| compound | space group | theory | remark | result |
|---|---|---|---|---|
| Ru2ZrAl | P4/mmm | r²SCAN | - | Zr quadrupolar coupling constant CQ (absolute value) 10.5 MHz; highest nuclear quadrupole resonance frequency of zirconium 3.16 MHz; Al-site Vzz 1.03 ×10²¹ V/m²; asymmetry parameter of the electric field gradient at Al 0.00; Al quadrupolar coupling constant CQ (absolute value) 3.66 MHz; highest nuclear quadrupole resonance frequency of aluminum 1.10 MHz |
| tetragonal V2MnCoIr2Ga2 | No. 115 | r²SCAN | - | Mn quadrupolar coupling constant CQ (absolute value) 3.01 MHz; highest nuclear quadrupole resonance frequency of manganese 0.902 MHz; Co-site Vzz 0.18 ×10²¹ V/m²; asymmetry parameter of the electric field gradient at Co 0.00; Co quadrupolar coupling constant CQ (absolute value) 1.81 MHz; highest nuclear quadrupole resonance frequency of cobalt 0.388 MHz |
| rhombohedral YSc3Fe8 | No. 160 | r²SCAN | - | N(EF) 0.85 per eV per atom |
| orthorhombic RbTl3Cl4 | No. 65 | r2SCAN+rVV10 | - | Rb-site Vzz 0.30 ×10²¹ V/m²; asymmetry parameter of the electric field gradient at Rb 0.74; Rb quadrupolar coupling constant CQ (absolute value) 0.958 MHz; highest nuclear quadrupole resonance frequency of rubidium 0.521 MHz |
| La10Ge3Sb3 | P-62m | r²SCAN | metallic, and in good metals electrons carry most of the heat | bulk/shear modulus ratio 1.84; longitudinal speed of sound 3.74 km s⁻¹; shear sound velocity 2.10 km s⁻¹; Debye velocity 2.34 km s⁻¹; T_Debye 219 K; minimum lattice thermal conductivity κ_min 0.44 W/m-K |
| monoclinic SrCd2Br6 | No. 12 | r2SCAN + spin-orbit coupling | - | valence-band spin splitting Δv 0.00 meV; k-linear spin-splitting coefficient of the valence band 0.00 eV Å; conduction-band spin splitting 0.00 meV; spin-splitting coefficient α for conduction electrons 0.00 eV Å |
| YCuIn2 | I4/mmm | r²SCAN | - | bulk modulus K 72 GPa |
| orthorhombic FeNi14Ge | No. 38 | r²SCAN | - | magnetization 0.81 T; DOS spin polarization at EF -71 % |
| orthorhombic Sr2NiGe3 | No. 25 | r²SCAN | - | bulk modulus K 59 GPa |
| tetragonal Ca2La4Sb3N2 | No. 139 | r2SCAN+rVV10 | - | Im ε_inter at ħω = 3 eV 12; Im ε_inter at ħω = 5 eV 8.0 |
| BaMg10Zn2 | Fmmm | r²SCAN | - | spectral width of the hyperbolic regime 0.00 eV; mean ε2 over 800–2500 nm (interband only, no Drude term) 65 |
| orthorhombic Zr3Zn | No. 51 | r²SCAN | - | absorption cross section per unit volume of a small sphere in water from 400 to 700 nm 14 μm²/μm³; absorption cross section per unit volume of a small sphere in water from 700 to 1350 nm 4.4 μm²/μm³ |